Q: What does LAK on r2SCAN geometries give for an In atom (with a share of the trapped electrons; neighbours O at 2.13, 2.14, 2.18 and 2.19 Å; nearest metal Ga at 2.66 Å; 2.27 Å from the defect) at an O vacancy holding one H (charge -1; as H on metal; the missing O was bonded to 1 In and 2 Ga; nearest metals Ga at 1.6 Å, Ga at 1.8 Å, In at 2.3 Å, Zn at 3.2 Å and Zn at 3.2 Å) in amorphous InGaZnO4 of low density (4.75 g/cm³) (remark: such values missed their lab check, which had only other elements; a learned potential made the glass; metals trap two of the electrons, and in HSE06 such forms are almost never as stable as charge +1)?
A: The ¹¹⁵In nuclear quadrupole coupling constant (C_Q) is 236 MHz and the quadrupole asymmetry parameter η is 0.26.

Q: What does harmonic transition-state theory on RPBE//rev-vdW-DF2 give for the Ir(111)-mediated dissociation AlH(N(CH₃)₃)_ad → Al(N(CH₃)₃)_ad + H_ad?
A: The base-10 logarithm of the per-site reverse rate constant in s⁻¹ at 300 °C and unit coverages is 12.0.

Task: estimate the HSE06 result for a W-on-Zr substitution in baddeleyite (zirconia) (total magnetization (μB): 0 for q = +2, 1 for q = +1) (remark: such energies were too low in their lab check).
Answer: vertical emission energy for radiative electron capture at charge state +2 1.41 eV and E_opt (vertical), electron photoionization to the conduction band from charge +1 3.23 eV

Q: What does r2SCAN give for off-center N on Al's site in HfAl (Cmcm)?
A: The point-defect relaxation volume from a 192-site supercell calculation is -3.6 Å³, the d_min(defect–Hf) is 2.08 angstrom and the off-centre displacement of the N defect atom from its site is 1.11 angstrom.

Q: What does r2SCAN+rVV10 give for BuNH2 adsorbed on W(110), with half a layer of O in threefold hollows (2×1) (adsorbed as the whole molecule, 0.88 per square nanometre)?
A: The min. d(N–W), adsorbate N to surface W is 2.32 angstrom, the largest C-N bond length change upon adsorption is 0.033 angstrom and the largest C-C bond length change, adsorbed minus free molecule is -0.016 angstrom.

Q: What does DD-PBE0 give for N_O in amorphous In-Ga oxide (In:Ga = 1:1) (threefold O site in the pristine host with Ga at 1.81 Å and In at 2.05 and 2.21 Å, EF = EC, ½N₂ and ½O₂ as references) (remark: a learned potential made the glass; not checked against measurements, and a related check on crystals missed; a single hole may be bound too weakly; one site in one model)?
A: The formation energy at charge 0 is 4.85 eV.

Q: What does r2SCAN give for the jump of one solute Sb atom into a neighboring Ru vacancy in Ru (P63/mmc) (2.64 Å jump with fractional vector 0.33, 0.67, 0.5) (remark: not checked against measurements)?
A: The activation barrier for the jump is 0.88 eV.

Q: What does r2SCAN+rVV10 give for Au_6 on TiN(111) whose next N layer is fully replaced by NH (most stable of the structures adsorbed flat) (remark: an idealized termination)?
A: The minimum intra-cluster Au-Au bond length is 2.63 angstrom, the min. distance to a surface hydrogen atom is 2.36 angstrom, the total Bader charge of the cluster is -0.49 e, the total Hirshfeld spin moment of the cluster is 0.0 μ_B and the adhesion energy of the cluster to the support, without cluster relaxation energy (positive = attractive) is 2.20 eV.